Simulation summary

According to DFT-PBEsol, single-layer In2S3 with an α-In2Se3-type structure (at -1% biaxial strain, in a form that is polar, but stacked as AbBaC, on the polar form's lattice) (remark: not checked against measurements) has a relative energy with respect to the polar structure of 7.53 meV per 5-atom cell.

According to DFT-PBEsol, an α-In2Se3-type monolayer of Ga2S3 (in a form with sixfold metals and the middle anion moved along a lattice vector, on its own relaxed lattice) (remark: not checked against measurements) has a relative energy with respect to the polar structure of 126.02 meV per 5-atom cell.

According to DFT (LDA), single-layer Ga2Se3 with an α-In2Se3-type structure (at -4% biaxial strain, in a form with sixfold metals and the middle anion moved along a lattice vector, on the polar form's lattice) (remark: not checked against measurements; the gap closes away from the polar form, so it's sensitive to the k-mesh) has a relative energy with respect to the polar structure of 35.55 meV per 5-atom cell.

According to DFT-PBEsol, a monolayer of In2Se3 based on the α-In2Se3 structure (at -2% biaxial strain, in a form with sixfold metals and the middle anion moved towards a lower metal, on the polar form's lattice) (remark: not checked against measurements) has a relative energy with respect to the polar structure of -50.19 meV per 5-atom cell.